First-principles data

formula; system; method; remark; length of the breaking Rh-C bond in the transition state [angstrom]; abs(ν_imag) at the TS, rigid slab [1/cm]; transition-state net Bader charge of the adsorbate [e]; ZPE difference between transition state and initial state [eV]
the reaction Rh(EtCp)(chd)* → Rh(chd)* + (EtCp)* on Rh(111) precovered with 10.2 H per nm²; 1.57 nm² cell, chd: 1,3-cyclohexadiene; rev-vdW-DF2; "DFT didn't follow the whole path; the saddle is mainly another motion than the bond's breaking"; 2.29; 38; 0.23; -0.08